(H3O)F (Pnma) by r²SCAN+rVV10 → energy above the convex hull 0.0 meV/atom, cohesive energy Ec 3.51 eV atom⁻¹, volumetric mass density 1.74 g cm⁻³
NaCaCuF6 (P-31c, no. 163) by DFT-r2SCAN → c-axis hole effective mass 21 m₀
C10H10FN2O2V (C2/c, no. 15) by r²SCAN+rVV10 shifted to the HSE06 gap → refractive index n for 589 nm light polarised at 18° to the c axis 1.74, nb(589 nm) 1.87, refractive index n at 10° from [100] (λ = 589 nm) 1.88
Cu8Al2Ge (C2/m, no. 12) by DFT-r2SCAN → reflectance at 450 nm 58 %, reflectance at 550 nm 60 %, reflectance at 633 nm 69 %, reflectance at 650 nm 70 %